First-principles data

Within r2SCAN+U, Li2GaMoO4 (#13) is found to have a largest site-resolved magnetic moment of 1.59 μB, a saturation magnetization of 0.00 T and an energy gain of the FM state over the most stable alternative spin configuration of -486 meV per magnetic atom.